According to r2SCAN+DMFT at 600 K with no U on the anions, paramagnetic, at long wavelengths, trirutile Cr2TeO6 has a DMFT refractive index n in the long-wavelength limit of 2.32.
At the r2SCAN+DMFT at 600 K with no U on the anions, paramagnetic, at long wavelengths level, CoIr2S4 (Fd-3m) (double counting: following, bands: r2scan, kelvin: 600, wavelength: 633) shows a DMFT refractive index n in the long-wavelength limit of 3.60.